Computed values

C4H8ErNO8 (P21) by r2SCAN+rVV10 → per-atom electron population of the occupied C(2p) states 2.0, centre of gravity of the occupied C 2p states with respect to the top of the valence band -5.69 eV, per-atom electron population of the occupied O(2p) states 4.7, centre of gravity of the occupied O 2p states with respect to the top of the valence band -2.86 eV
Sc2Pd3Ga2 (C2/m, monoclinic) by r²SCAN → per-atom electron population of the occupied Sc(3d) states 1.7, occupied Sc 3d band center relative to the Fermi level -2.28 eV, per-atom electron population of the occupied Pd(4d) states 9.3, occupied Pd 4d band center relative to the Fermi level -3.59 eV, per-atom electron population of the occupied Ga(4s) states 1.1, occupied Ga 4s band center relative to the Fermi level -6.97 eV
SrNiBi2 (P4/nmm) by r2SCAN+rVV10 → per-atom electron population of the occupied Ni(3d) states 9.0, occupied Ni 3d band center relative to the Fermi level -1.66 eV, per-atom electron population of the occupied Bi(6s) states 1.8, occupied Bi 6s band center relative to the Fermi level -10.97 eV, per-atom electron population of the occupied Bi(6p) states 3.8, occupied Bi 6p band center relative to the Fermi level -2.57 eV
Cu2Co(AsO4)2 (P-1) by r2SCAN+U → per-atom electron population of the occupied Cu(3d) states 9.2, centre of gravity of the occupied Cu 3d states with respect to the top of the valence band -3.47 eV, per-atom electron population of the occupied Co(3d) states 7.2, centre of gravity of the occupied Co 3d states with respect to the top of the valence band -2.76 eV, per-atom electron population of the occupied As(4s) states 0.5, centre of gravity of the occupied As 4s states with respect to the top of the valence band -9.25 eV
La2InTe (Pmmm, orthorhombic) by r2SCAN+rVV10 → per-atom electron population of the occupied In(5p) states 2.1, occupied In 5p band center relative to the Fermi level -0.74 eV, per-atom electron population of the occupied Te(5s) states 1.6, occupied Te 5s band center relative to the Fermi level -11.57 eV, per-atom electron population of the occupied Te(5p) states 4.4, occupied Te 5p band center relative to the Fermi level -3.30 eV
InAl3P4 (P-43m, cubic) by r²SCAN → per-atom electron population of the occupied In(5s) states 1.0, centre of gravity of the occupied In 5s states with respect to the top of the valence band -5.74 eV, per-atom electron population of the occupied In(5p) states 1.7, per-atom electron population of the occupied Al(3p) states 1.7, per-atom electron population of the occupied P(3p) states 4.0, centre of gravity of the occupied P 3p states with respect to the top of the valence band -2.46 eV
C8H12MnN10O2 (Cc, monoclinic) by r2SCAN+rVV10 → per-atom electron population of the occupied N(2p) states 3.1, centre of gravity of the occupied N 2p states with respect to the top of the valence band -5.33 eV, per-atom electron population of the occupied H(1s) states 0.6, centre of gravity of the occupied H 1s states with respect to the top of the valence band -6.14 eV
LaCo6Zn6 (Immm, orthorhombic) by r²SCAN → per-atom electron population of the occupied Zn(3d) states 10, occupied Zn 3d band center relative to the Fermi level -7.54 eV
CaPdGa2Si (Cmcm, orthorhombic) by r²SCAN → per-atom electron population of the occupied Si(3p) states 3.1, occupied Si 3p band center relative to the Fermi level -3.55 eV
HgIn2NpCl6 (R3, rhombohedral) by r2SCAN+U → per-atom electron population of the occupied Hg(5d) states 10, centre of gravity of the occupied Hg 5d states with respect to the top of the valence band -4.37 eV, per-atom electron population of the occupied In(5s) states 1.9, centre of gravity of the occupied In 5s states with respect to the top of the valence band -2.06 eV, per-atom electron population of the occupied In(5p) states 0.7, per-atom electron population of the occupied Np(6d) states 2.1
ZnCo4Se8 (F-43m, cubic) by r²SCAN → per-atom electron population of the occupied Zn(3d) states 10, occupied Zn 3d band center relative to the Fermi level -7.32 eV, per-atom electron population of the occupied Co(3d) states 7.7, occupied Co 3d band center relative to the Fermi level -1.59 eV, per-atom electron population of the occupied Se(4p) states 4.5, occupied Se 4p band center relative to the Fermi level -3.35 eV
Ag2Pd3Se6 (C2/m) by r²SCAN → per-atom electron population of the occupied Ag(4d) states 9.8, occupied Ag 4d band center relative to the Fermi level -4.19 eV, per-atom electron population of the occupied Pd(4d) states 8.8, occupied Pd 4d band center relative to the Fermi level -3.67 eV, per-atom electron population of the occupied Se(4p) states 4.4, occupied Se 4p band center relative to the Fermi level -3.54 eV
GaZrS (P4/nmm, tetragonal) by r²SCAN → per-atom electron population of the occupied Ga(4s) states 1.0, occupied Ga 4s band center relative to the Fermi level -6.26 eV, per-atom electron population of the occupied Ga(4p) states 2.2, occupied Ga 4p band center relative to the Fermi level -2.88 eV, per-atom electron population of the occupied Zr(4d) states 2.9, occupied Zr 4d band center relative to the Fermi level -2.78 eV
Ti6CO2N3 (C2/m) by r²SCAN → per-atom electron population of the occupied N(2p) states 4.2, occupied N 2p band center relative to the Fermi level -5.86 eV
C2H9B7Sb2 (Pna21) by r2SCAN+rVV10 → per-atom electron population of the occupied B(2p) states 2.4, centre of gravity of the occupied B 2p states with respect to the top of the valence band -4.74 eV, per-atom electron population of the occupied C(2p) states 3.4, centre of gravity of the occupied C 2p states with respect to the top of the valence band -5.02 eV, per-atom electron population of the occupied Sb(5s) states 1.7, centre of gravity of the occupied Sb 5s states with respect to the top of the valence band -7.67 eV
SrAg4Bi (F-43m, cubic) by r²SCAN → per-atom electron population of the occupied Ag(4d) states 9.9, occupied Ag 4d band center relative to the Fermi level -4.91 eV, per-atom electron population of the occupied Bi(6s) states 1.9, occupied Bi 6s band center relative to the Fermi level -11.00 eV, per-atom electron population of the occupied Bi(6p) states 4.1, occupied Bi 6p band center relative to the Fermi level -2.61 eV
SrPdZn (P63/mmc) by r²SCAN → per-atom electron population of the occupied Pd(4d) states 9.7, occupied Pd 4d band center relative to the Fermi level -2.96 eV, per-atom electron population of the occupied Zn(3d) states 10, occupied Zn 3d band center relative to the Fermi level -7.44 eV
La2Pd4Pt2P (I4/mmm, tetragonal) by r²SCAN → per-atom electron population of the occupied Pt(5d) states 8.9, occupied Pt 5d band center relative to the Fermi level -3.70 eV, per-atom electron population of the occupied P(3p) states 3.6, occupied P 3p band center relative to the Fermi level -5.35 eV
NiTeF2 (R-3m, rhombohedral) by r2SCAN+U+rVV10 → per-atom electron population of the occupied F(2p) states 5.7, occupied F 2p band center relative to the Fermi level -6.59 eV
Nb2Mo8Mn (C2/m, monoclinic) by r²SCAN → per-atom electron population of the occupied Nb(4d) states 4.2, occupied Nb 4d band center relative to the Fermi level -2.36 eV, per-atom electron population of the occupied Mo(4d) states 5.2, occupied Mo 4d band center relative to the Fermi level -2.58 eV, per-atom electron population of the occupied Mn(3d) states 5.6, occupied Mn 3d band center relative to the Fermi level -2.49 eV
C19H11Cl2F3N4O (Cc) by r2SCAN+rVV10 → per-atom electron population of the occupied C(2p) states 2.6, centre of gravity of the occupied C 2p states with respect to the top of the valence band -4.77 eV, per-atom electron population of the occupied H(1s) states 0.7, centre of gravity of the occupied H 1s states with respect to the top of the valence band -5.55 eV, per-atom electron population of the occupied O(2p) states 4.6, centre of gravity of the occupied O 2p states with respect to the top of the valence band -2.97 eV
HfZr2Se6 (P-3m1, trigonal) by r2SCAN+rVV10 → per-atom electron population of the occupied Hf(5d) states 2.6, per-atom electron population of the occupied Zr(4d) states 2.7, per-atom electron population of the occupied Se(4p) states 4.5, centre of gravity of the occupied Se 4p states with respect to the top of the valence band -2.56 eV
La2Pd5Si (I4mm, tetragonal) by r²SCAN → per-atom electron population of the occupied Si(3p) states 3.0, occupied Si 3p band center relative to the Fermi level -3.19 eV
Rb2TiSi3O9 (P6_3/m, hexagonal) by r²SCAN → per-atom electron population of the occupied Rb(4p) states 6.0, centre of gravity of the occupied Rb 4p states with respect to the top of the valence band -8.71 eV, per-atom electron population of the occupied Ti(3d) states 1.9, centre of gravity of the occupied Ti 3d states with respect to the top of the valence band -3.28 eV, per-atom electron population of the occupied Si(3p) states 0.9, centre of gravity of the occupied Si 3p states with respect to the top of the valence band -4.36 eV
C24H24MnN6O10 (P-1, triclinic) by r2SCAN+rVV10 → per-atom electron population of the occupied N(2p) states 2.8, centre of gravity of the occupied N 2p states with respect to the top of the valence band -6.85 eV, per-atom electron population of the occupied H(1s) states 0.6, centre of gravity of the occupied H 1s states with respect to the top of the valence band -7.27 eV, per-atom electron population of the occupied Mn(3d) states 5.2, centre of gravity of the occupied Mn 3d states with respect to the top of the valence band -1.96 eV
V3MoRh4 (Pmma, orthorhombic) by r²SCAN → per-atom electron population of the occupied V(3d) states 3.8, occupied V 3d band center relative to the Fermi level -1.93 eV, per-atom electron population of the occupied Mo(4d) states 5.2, occupied Mo 4d band center relative to the Fermi level -2.77 eV, per-atom electron population of the occupied Rh(4d) states 8.2, occupied Rh 4d band center relative to the Fermi level -3.23 eV
ZrIrGa (Pnma, orthorhombic) by r²SCAN → per-atom electron population of the occupied Zr(4d) states 2.9, occupied Zr 4d band center relative to the Fermi level -2.79 eV, per-atom electron population of the occupied Ir(5d) states 8.0, occupied Ir 5d band center relative to the Fermi level -3.19 eV, per-atom electron population of the occupied Ga(4s) states 1.1, occupied Ga 4s band center relative to the Fermi level -7.38 eV
Sc5Ge3C (P6_3/mcm, hexagonal) by r²SCAN → per-atom electron population of the occupied C(2p) states 3.4, occupied C 2p band center relative to the Fermi level -2.21 eV
CuV6O15 (P1, triclinic) by r2SCAN+U → per-atom electron population of the occupied Cu(3d) states 9.5, centre of gravity of the occupied Cu 3d states with respect to the top of the valence band -1.13 eV, per-atom electron population of the occupied V(3d) states 2.9, centre of gravity of the occupied V 3d states with respect to the top of the valence band -4.94 eV, per-atom electron population of the occupied O(2p) states 4.8, centre of gravity of the occupied O 2p states with respect to the top of the valence band -4.38 eV
Ba4CaMo3O12 (Immm, orthorhombic) by r2SCAN+U → per-atom electron population of the occupied Ba(5p) states 5.9, centre of gravity of the occupied Ba 5p states with respect to the top of the valence band -12.49 eV, per-atom electron population of the occupied Mo(4d) states 3.6, centre of gravity of the occupied Mo 4d states with respect to the top of the valence band -4.86 eV, per-atom electron population of the occupied O(2p) states 5.0, centre of gravity of the occupied O 2p states with respect to the top of the valence band -3.85 eV
C10H10AgF6N4PS (P2_12_12, orthorhombic) by r2SCAN+rVV10 → per-atom electron population of the occupied F(2p) states 5.6, centre of gravity of the occupied F 2p states with respect to the top of the valence band -5.17 eV
La4AgC (C2/c, monoclinic) by r²SCAN → per-atom electron population of the occupied C(2p) states 3.0, occupied C 2p band center relative to the Fermi level -2.06 eV